| Compound | Space group | Functional | Remark | Formation energy referenced to the C2/m phases of In2Si2O7 and Al2Si2O7 [meV atom⁻¹] |
|---|---|---|---|---|
| AlInSi2O7 | C2, monoclinic | HSE06 hybrid DFT | doubtful: it includes the strain energy of another functional's geometry | -1.619 |